According to r2SCAN+D3(BJ), ReTiV₂S₈ (Pm) (remark: doubtful: a missing or small moment may come from starting with too little spin, or none) has an energy relative to the Pmm2 order with 57% unlike pairs of 11.49 meV/atom.
At the HSEsol level, SnReMo₂S₈ (Pmm2) (Pmm2 order with 0% unlike pairs) (remark: doubtful: it includes the strain energy of another functional's geometry) shows an energy relative to the Pmm2 order with 57% unlike pairs of -92.23 meV/atom.